Computed values

[rev-vdW-DF2] Re_2 on hydroxylated monoclinic HfO₂(1̄11) (2.3 terminal, 2.3 bridging OH per nm²), most stable structure found, including reactions with the surface (remark: the same calculation in r2SCAN+rVV10 missed its lab check; may include a change of the surface itself; it reacts with the surface, and a lower structure may well be missing): binding energy per atom against isolated adatoms (positive if bound) = 1.72 eV
[HSE06 on r²SCAN geometries] amorphous In-Zn oxide (In:Zn = 1:2), O atom (bonded to 1 In and 3 Zn; 3.42 Å from the defect) at an O vacancy holding one H (charge +1; as H on metal; the missing O was bonded to 3 Zn; nearest metals Zn at 1.7 Å, Zn at 1.8 Å, Zn at 2.7 Å, Zn at 2.9 Å and Zn at 3.2 Å) (remark: such values missed their lab check; a learned potential made the glass): quadrupole coupling C_Q of ¹⁷O = -1.54 MHz
[HSE06 at r²SCAN's lattice] baddeleyite (zirconium dioxide), titanium–nitrogen defect pair (Ti_Zr–N_O), charge +4, at a 3-fold site of O, C1 symmetry, local vibrational mode: the 2nd highest of 2, an asymmetric O-N-O stretch (remark: its lab check passed, but had no case like this): harmonic wavenumber = 1007 cm-1
[r2SCAN] cubic ruthenium metal (Fm3̄m, no. 225), [210] tensile deformation with full transverse and shear relaxation: stiffness of the softest long-wavelength acoustic wave (at 5% tensile strain) = 119.8 GPa